compound; system; functional; remark; P.E. w.r.t. the resting slab and a non-interacting projectile [eV]
uncovered W(100) substrate; one impact of a neutral 8 eV He atom, incident along the normal, on a line that passes 0.35 Å from W 1.5 Å below the top and 1.87 Å from W 3.1 Å below the top, slab at 0 K, at the moment of the greatest force on the projectile; PBEsol on r2SCAN geometries; "not checked against measurements; one trajectory, not a mean"; 6.75
Si(100)-(2×1):F with one F per dimer Si atom; one impact of a neutral 35 eV Ar atom, incident along the normal, aimed at a point 0.1 Å from the highest Si atom, on a line that passes 0.59 Å from F 1.5 Å above the top and 0.10 Å from Si at the top, slab at 0 K, at the moment of the greatest force on the projectile; r2SCAN+rVV10 on r2SCAN geometries; "not checked against measurements; one trajectory, not a mean"; 11.39
uncovered Pt(111) substrate; one impact of a neutral 14.3 eV Xe atom, projectile launched 45° from the normal, aimed to miss one top-layer platinum atom by 1.61 Å and another by 0.84 Å, 0 K substrate, taken when the projectile feels the strongest force; r2SCAN+rVV10 on r2SCAN geometries; "not checked against measurements; one trajectory, not a mean"; 3.56
uncovered Cu(111) substrate; one impact of a neutral 25 eV Ar atom, incident perpendicular to a 0 K slab, targeted 0.1 Å from the uppermost Cu atom, undeflected path passing 0.10 Å from a top Cu atom and 1.36 Å from one 2.1 Å below the top, at the instant of peak force on the projectile; RPBE on r2SCAN geometries; "not checked against measurements; one trajectory, not a mean"; 16.99
graphite(0001); one impact of a neutral 14 eV Ar atom, incident at 45° from the normal, on a line that passes 1.47 Å from C at the top and 0.92 Å from C at the top, slab at 0 K, at the moment of the greatest force on the projectile; RPBE on r2SCAN geometries; "not checked against measurements; one trajectory, not a mean"; 5.05